Calculated properties

beta-Si3N4, interstitial C atom, charge +1, C1 symmetry, local vibrational mode: the highest of 2, mainly a stretch of N-C / HSE06 at r²SCAN's lattice / harmonic wavenumber: 1398 cm-1